Crystal, Symmetry, Theory, Formation energy [eV/atom]
Ta2NbMo4, Fmm2, SevenNet-l3i5 (machine-learned potential), -0.10